formula, system, method, remark, "lowest unoccupied level of the slab (after the step, with any gaseous product gone, relative to vacuum) [eV]"
Si(100)-(2×1):H (one H per dimer atom), "reaction Si-H* + SiH3(NSi2H6) → Si-SiH3* + disilazane (ligand exchange on a hydrogen-ended surface), in-plane supercell area of 1.18 nm²", r2SCAN+rVV10, "its k-points omit Γ, so the gap may be too wide", -3.57